Computed values

With DFT-PBEsol, we obtain for tantalum diffusing through bulk copper (remark: the same calculation in r2SCAN missed its lab check) a migration energy of the substitutional tantalum–copper vacancy complex of 0.75 eV.